First-principles data

Calculations on the impurity-diffusion jump of one silver atom into a neighboring ruthenium vacancy in hexagonal Ru in P6_3/mmc, no. 194 (d = 2.7 Å, Δ(x, y, z) = (1, 1, 0) in fractional coordinates) with GGA-PBEsol (remark: not checked against measurements) yield an energy barrier of 1.48 eV.

With rev-vdW-DF2, we obtain for Ir(cyclo[CH2CHCHCHCHCH])(EtCp) adsorbed on Ir(111) a shortest bond from adsorbate Ir to surface Ir of 2.56 Å, a shortest bond from adsorbate C to surface Ir of 2.12 Å, a longest C-C bond length within the adsorbate of 1.53 Å and a longest Ir-C bond length within the adsorbate of 2.30 Å.

With r2SCAN meta-GGA, we obtain for Ru at an interstitial site in tetragonal Mo2N in I4_1/amd, no. 141 (remark: not checked against measurements; the host's order may not be its lowest; the perfect host can distort, which makes this less sure; a lower, rearranged form of the interstitial may be missing; a lower, disordered structure isn't counted) a solution energy (against bulk Ru) of 5.04 eV.

Calculations on tetragonal Cu2Si2Sr in I4/mmm, no. 139 ((101)-oriented single crystal, current in the (101) plane at 90° to [010], completely diffuse boundary scattering at the surfaces) with r²SCAN + a Boltzmann size-effect model (remark: not checked against measurements; its bulk resistivity comes from a calculation that missed its lab check) yield a thin-film resistivity at 295 K (5 nm thick) of 17.6 μΩ cm, a thin-film resistivity at 295 K (10 nm thick) of 13.1 μΩ cm and a thin-film resistivity at 295 K (20 nm thick) of 10.6 μΩ cm.